Simulation summary

Q: What does r²SCAN+U give for Nd2CoPtO6 (space group P21/c) (at 300 K)?
A: The 50% thermal conductivity accumulation frequency is 57 1/cm and the 90% thermal conductivity accumulation frequency is 148 1/cm.

Q: What does DFT-r2SCAN give for CdBeSe$_2$ (space group Pna2$_1$) (T/K = 600)?
A: The 50% thermal conductivity accumulation frequency is 30 1/cm and the 90% thermal conductivity accumulation frequency is 78 1/cm.

Q: What does DFT-r2SCAN give for MgAs$_2$O$_4$ (space group P4$_2$/mbc) (T/K = 600)?
A: The 50% thermal conductivity accumulation frequency is 53 1/cm and the 90% thermal conductivity accumulation frequency is 362 1/cm.

Task: estimate the r²SCAN+U result for FeCrF$_6$ (space group R-3) (T/K = 600).
Answer: 50% thermal conductivity accumulation frequency 82 1/cm and 90% thermal conductivity accumulation frequency 310 1/cm